First-principles data

CrHf<sub>2</sub>Si<sub>2</sub> in P4/mbm
functional: PBEsol+DMFT
largest lasting moment of a d shell in the paramagnet: 0.750 μB
largest instantaneous moment of a d shell: 2.140 μB

Cu<sub>2</sub>In<sub>4</sub>Sr<sub>3</sub>(1 1 0) surface in C2/m, 12.9-Å-thick slab
functional: HSE06
remark: doubtful: the cells may differ in a second way, such as a distortion that only some of them made, so their differences needn't come from the stated change
work function: 3.30 eV

AuRbS<sub>2</sub>Se in C2/c
functional: PBEsol
lowest optical phonon at the zone centre (negative if imaginary): 22.58 cm⁻¹

Cu<sub>4</sub>Ir<sub>3</sub>Pt in C2/m, Ag<sub>Ir</sub> (next to 8 Cu, 2 Ir and 2 Pt), doped with 16.7% silver
functional: SCAN+rVV10
density of states within about 0.4 eV of the Fermi level: 0.869 states/eV per atom